DFT-r2SCAN run on Sn2ZrO6 (P-31m) finished: vibrational free energy (50 K) = 69 meV/atom, vibrational free energy (100 K) = 68 meV/atom, vibrational free energy (200 K) = 60 meV/atom, vibrational free energy (298 K) = 46 meV/atom, vibrational free energy (600 K) = -35 meV/atom, vibrational free energy (1000 K) = -196 meV/atom
r2SCAN+U+rVV10 run on Cs4FeO3 (P-1) finished: vibrational free energy (50 K) = 29 meV/atom, vibrational free energy (100 K) = 22 meV/atom, vibrational free energy (200 K) = -5 meV/atom, vibrational free energy (298 K) = -42 meV/atom, vibrational free energy (600 K) = -198 meV/atom, vibrational free energy (1000 K) = -464 meV/atom
r2SCAN+rVV10 run on Sn2HgMgAs4 (I-4) finished: vibrational free energy (50 K) = 27 meV/atom, vibrational free energy (100 K) = 21 meV/atom, vibrational free energy (200 K) = -3 meV/atom, vibrational free energy (298 K) = -38 meV/atom, vibrational free energy (600 K) = -188 meV/atom, vibrational free energy (1000 K) = -446 meV/atom
DFT-r2SCAN run on Cr2V2C3 (C2/m) finished: vibrational free energy (50 K) = 79 meV/atom, vibrational free energy (100 K) = 78 meV/atom, vibrational free energy (200 K) = 72 meV/atom, vibrational free energy (298 K) = 60 meV/atom, vibrational free energy (600 K) = -11 meV/atom, vibrational free energy (1000 K) = -158 meV/atom